Computed values

AM05 gives Pt3AgCu4In4 (P3m1) (remark: doubtful: it includes the strain energy of another functional's geometry) a formation energy of -0.09 eV per atom.
LAK gives cubic ordered Sc<sub>0.75</sub>In<sub>0.25</sub>N (Pm-3m) (-1% (001) biaxial strain) an energy relative to the unstrained cell of 3.238 meV/atom and a mean in-plane stress, positive in tension of -4.309 GPa.
r2SCAN predicts that tetragonal Mn<sub>2</sub>SiSe<sub>4</sub> (I-42m) (remark: doubtful: it relaxed to a cell whose proportions differ from the given one's by over 8%) has a lowest optical phonon at the zone centre (negative if imaginary) of 59.82 cm⁻¹.
r2SCAN gives tetragonal In<sub>3</sub>Pd<sub>4</sub> (I4/mmm) (same cell size and shape as Ag<sub>4</sub>In<sub>3</sub>) a mean distance to the nearest neighbour of 2.802 Å and a mean distance from the Pd site to its 10 nearest neighbours of 2.982 Å.